bare wurtzite ZnO(10-10) surface, O atom (in ClMoO2; bonded to Mo, and to Zn of the surface) of the adsorbed product of the step MoO2Cl2 → MoO2Cl* + Cl*, adsorbate coverage of 0.75 per nm²
functional: HSE06 ΔSCF on r2SCAN+rVV10 geometries
remark: its lab check passed, but had no case like this; the product may have lower forms; less sure, as electrons probably drifted into a level that the hole pulls down
O 1s BE (vs. E_vac of the adsorbate-free surface, one-point calibration to experiment): 536.24 eV
oxygen 1s core-electron binding energy shift (ΔCEBE) from the same level in the substrate: 0.87 eV

W in Im-3m, freestanding (110) thin film (t = 0.67 nm), slab of 3 atomic layers, ordered H adlayer (7 atoms/nm²) on the top surface, 300 K, transport along [001]
functional: PBEsol + non-self-consistent spin-orbit coupling on rescaled r2SCAN geometries
remark: not checked against measurements
G_ball/W (ΔEF = -0.2 eV): 10.1 G₀/nm
G_ball/W (ΔEF = -0.1 eV): 9.78 G₀/nm
G_ball/W (ΔEF = +0.1 eV): 8.23 G₀/nm
G_ball/W (ΔEF = +0.2 eV): 8.71 G₀/nm

elementary step CH2CC* + * → CHCC* + H* on Mo5Si3(110) with Si termination
functional: rev-vdW-DF2
length of the breaking C-H bond in the transition state: 1.56 Å
imaginary frequency of the transition state (magnitude, rigid slab): 1207 cm-1
Bader charge on the adsorbate in the transition state (net): -1.56 e
zero-point energy contribution to the forward activation barrier: -0.19 eV

wurtzite AlN with 16.7% B on the cation sublattice, the B atoms occupying only every other basal plane, σ = 0, Al40B8N48 cell, uniform +P → layered hexagonal → −P switching
functional: HSE06 on r2SCAN+rVV10 geometries
remark: not checked against measurements
ferroelectric switching energy barrier: 315.6 meV per formula unit

bare W(110) as against amorphous SiO2 with 4.1 × 10¹⁴ OH/cm², initial uptake of isopropoxodimethylaluminium after the inhibitor acetic acid (100 Pa; a full layer wherever it stays), under 10 Pa of precursor
functional: transition-state theory on rev-vdW-DF2//r2SCAN+rVV10 (no better than guessing on published processes)
remark: this method missed its lab check on sticking probabilities; first steps on ideal surfaces, not a film's selectivity; one patch of a glass that a learned potential made; the limits are for a further step that takes 1 s or no time; the reference surface relaxed to a lower form; the slab has a lower form; this approach missed its lab check on selectivity; uptake on SiO2 may be too low; uptake on W(110) is rough
lower bound on log10 of the ratio of uptake rates, W(110) to SiO2, at 150 °C: -22.4
upper limit of log10(R_W(110)/R_SiO2) for uptake at 150 °C: -12.0

wurtzite GaN with B on 4.17% of the cation sites, (0001) film at -1% biaxial strain, one quasi-random Ga46B2N48 cell
functional: DFT (LDA)
remark: not checked against measurements
basal-plane static dielectric constant at fixed strain: 9.52
εzz (static, z ∥ c) at constant strain: 10.65

sulfur impurity at the CSL Σ9 (221)[1-10] symmetric tilt boundary in fcc silver, solute on the Ag site 2.5 Å away from the interface plane, boundary area of 0.76 nm² per solute atom
functional: DFT-r2SCAN
remark: this method missed its lab check
energy change on moving the solute from a substitutional site in bulk Ag to the segregation site: -0.20 eV

w-AlN:Lu with Lu at 33.3% of cation sites, (0001) film, equibiaxial strain 0%, one SQS realization, cell contents Al32Lu16N48
functional: r2SCAN+rVV10
Bader charge of Al (average): 2.49 e
Bader charge of Lu (average): 1.92 e
Bader charge of N (average): -2.30 e

V_O + 1H defect complex in low-density a-InGaZnO4, ρ = 5.53 g cm⁻³, mean across sites, EF at CBM, reservoirs ½O2 and ½H2
functional: HISS
remark: a learned potential made the glass; not checked against measurements; some of its traps are shallow in r2SCAN, and may ionise in a larger cell
formation energy in charge state -1: 4.02 eV

(2×2)-O/Ru(0001) (0.25 ML, hcp hollow), O atom (bonded to H and C; donating an H bond to O) of intact adsorbed CF3COOH, adsorbate coverage of 0.99 per nm²
functional: r2SCAN+rVV10
d(O–H): 1.03 Å
d(O–C): 1.29 Å
H-to-acceptor separation in the H bond donated to oxygen: 1.50 Å
height relative to the topmost heavy atom of the surface before adsorption: 2.2 Å

cleavage of the Si–N bond by aqueous OH⁻ in the Si(OH)3-NHSi(CH3)3 cluster model of SiCN, plus 3 explicit H2O, etchant conc. 1 M, proceeding associatively
functional: LC-ωPBE-D3(BJ)/SMD//B3LYP-D4
remark: this method missed its lab check; the change with temperature is unreliable; ωB97M-V's Si-N barriers are far below those from measured etch rates
log10 k (Eyring, per bond, k in s⁻¹, 80 °C, 1 M etchant): 2.6

CF on α-quartz SiO2(0001) with 9.7 geminal silanols per nm², non-dissociative adsorption, θ = 0.70 nm⁻²
functional: r2SCAN+rVV10
remark: this method missed its lab check; at best metastable, as a reacted form is lower in r2SCAN+rVV10
energy of adsorption, negative when adsorption is favorable: -0.46 eV

bare (110) face of molybdenum, reaction [C4H9O3P]H* + MoOCl4 → [C4H9O3P]MoOCl3* + HCl at a full inhibitor layer of butylphosphonic acid (bound by BuPO3H2 → PC4H10O3* + ½ H2; 5.9 per nm²), 1.54 nm² periodic slab model
functional: rev-vdW-DF2//r2SCAN+rVV10
remark: not checked against measurements; from a constrained structure, not a true saddle; its electronic state is in doubt; the adsorbed precursor is ionized, so this holds only at about one per cell
barrier height measured from the adsorbed state: 5.25 eV

OH-terminated amorphous Al2O3 (7.2 OH nm⁻²), reaction Si(nPr)Cl3 → Si(nPr)Cl2* + Cl* (Si(nPr)Cl3 = trichloro(propyl)silane), 1.11 nm² periodic slab model
functional: r2SCAN+rVV10
remark: one patch of a glass that a learned potential made; the slab has a lower form
r(Si–O) for the bond formed, product structure: 1.71 Å
r(Cl–Al) for the bond formed, product structure: 2.36 Å

N-vacancy defect near the interface between Si2N2O and Si(001), a-Si2N2O side, 2.6 Å from interface 2, site with 3 Si nearest neighbors
functional: DFT-HSE06
remark: one site in one model; one charge is only metastable; the defect moves or rebonds away from this site; a lower state of another sort isn't counted; this method missed its lab check; includes rebonding
E − Ev of Si for the vertical -1 → 0 transition: 0.32 eV
E(q = 0, geometry of q = -1) − E(q = 0, relaxed geometry): 1.08 eV
mass-weighted distortion ΔQ (0/-1): 3.3 amu^½ Å

V in Im-3m, H at a vacancy trap site, vacancies in thermal equilibrium, H2 partial pressure of 1 bar, neglecting compound formation
functional: r2SCAN+rVV10 on rescaled r2SCAN geometries
remark: not checked against measurements; run without spin, though r2SCAN would give the crystal moments
log₁₀ solubility of H (H/host atomic ratio) at 100 °C: -27.8
log₁₀ solubility of H (H/host atomic ratio) at 400 °C: -16.6
log₁₀ solubility of H (H/host atomic ratio) at 800 °C: -11.4

bare TiN(100), reaction TiI4 → TiI3* + I*, 1.16 nm² cell, gas at 10 Pa
functional: transition-state theory on r2SCAN+rVV10
remark: this method missed its lab check on sticking probabilities
kB T² d ln k/dT for the reaction from the adsorbed state at 250 °C: 0.75 eV
log10 of the prefactor of the reaction from the adsorbed state in s⁻¹ at 250 °C: 13.0
lg(k/s⁻¹) for the reaction starting from the adsorbed state, 250 °C: 5.9
log10 of the reverse rate constant in s⁻¹ at 250 °C: 11.6
log10 of the site-normalized forward reaction rate in s⁻¹ at 250 °C, treating the reaction as irreversible: 4.0

w-AlN:In with In at 33.3% of cation sites, (0001) film, equibiaxial strain -3%, one SQS realization, cell contents Al32In16N48
functional: DFT-PBEsol
remark: the same calculation in r2SCAN+rVV10 missed its lab check
high-frequency relative permittivity ε∞ perpendicular to c: 5.37
optical dielectric constant along the c-axis: 5.76

breakup of an adsorbed N2 molecule into 2 surface-bound nitrogen atoms on the Si-terminated (011) face of PtSi (unit cell edges b < a < c)
functional: rev-vdW-DF2
remark: this method missed its lab check; a structure isn't fully relaxed; the surface itself rearranges; a much lower path may exist
forward barrier Ea,fwd, referenced to the adsorbed reactant: 3.21 eV
ETS relative to the gas-phase reactant: 3.10 eV

capture of a free electron by vapor-phase CH2CN with dissociation to CN⁻ + CH2, parent molecule: cyanomethyl radical
functional: CCSD(T)//ωB97X-D3(BJ)
remark: not checked against measurements
thermochemical threshold at 0 K: 1.95 eV

Bi at the fcc Al Σ5 (210)[001] symmetric tilt GB, A = 0.89 nm² per solute
functional: RPBE
remark: only its sign in r2SCAN was checked against measurements
free-surface minus interface segregation energy per solute atom (Rice-Wang, negative = embrittling), with the most stable site on either fracture surface: -1.14 eV

β-Si3N4(0001) with 6.0 × 10¹⁴ NH2/cm² and 6.0 × 10¹⁴ NH/cm², etch step (*N)2Si(OH)2 + H2O(g) → (*N)Si(OH)3 + *NH (H2O breaking the Si-N back bond, with a neighbouring group of the surface as the proton's relay; once the site has reacted with 1 H2O; the site also has a dative bond to *NH2), lateral cell size: 1.50 nm²
functional: HSE06-D3(BJ)//r2SCAN+rVV10
computed electronic band gap of the thin slab prior to the step, with surface states included: 4.31 eV
highest occupied orbital energy of the initial slab on the absolute vacuum scale: -5.00 eV
lowest unoccupied level of the slab relative to the vacuum level before reaction: -0.69 eV

an N vacancy near the interface of Si4O5N2 on Si(001), 3.7 Å into the amorphous Si4O5N2 from interface 2, at a site bonded to 3 Si
functional: HISS
remark: one site in one model; the defect moves or rebonds away from this site; the same calculation in HSE06 missed its lab check
effective correlation energy U_eff at charge state 0: -1.09 eV

BC on Si-terminated tetragonal MoSi2(112)
functional: optB88-vdW//rev-vdW-DF2
remark: the same calculation in rev-vdW-DF2 missed its lab check
formation energy taking BH3(g), CH4(g) and H2(g) as reference states: 0.93 eV